* trigonal ordered In₀.₀₆₂₅Ga₀.₉₃₇₅N (P3m1): r²SCANh calculated E_gap with SO coupling 2.83 eV, ρ_calc 6.24 g/cc, energy relative to the most stable decomposition products 16 meV per atom